monoclinic thallium copper niobium telluride Tl2CuNbTe4 in No. 5 / r2SCAN / electronic permittivity 10.91